[r²SCAN+U+rVV10] Ag₃MnI₂Cl₆ [C2/m]: shortest Mn–Cl bond length = 2.30 Å, shortest Ag–Cl bond length = 2.53 Å, shortest Ag–I bond length = 2.79 Å